Simulation summary

* the gas-phase silylation Rh(Me-amd)(CO)2 + Si2H6 → Rh(SiH3)(CO)2 + SiH3N(C(CH3)(NCH3))(CH3), Me-amd: N,N'-dimethylacetamidinate: ωB97X-D3(BJ) r(Rh–Si) for the bond formed in the first product 2.29 angstrom, MBO(Rh–Si) for the new bond in the first product 1.06, Hirshfeld charge q(Rh) in the first product 0.07 e, Si-N distance (new bond, second product) 1.76 angstrom, Mayer bond index for the Si-N bond formed in the second product 1.14, Hirshfeld (stockholder) charge on the second product's Si atom 0.32 e